DFT results

Ga2ZnNiSc4 (R-3m, No. 166) / r²SCAN / field gradient Vzz (Ni): 1.32 ×10²¹ V/m² / field gradient's asymmetry (Ni): 0.00 / quadrupole coupling size (Ni): 5.18 MHz / highest NQR line (Ni): 2.59 MHz / field gradient Vzz (Zn): -0.92 ×10²¹ V/m² / field gradient's asymmetry (Zn): 0.00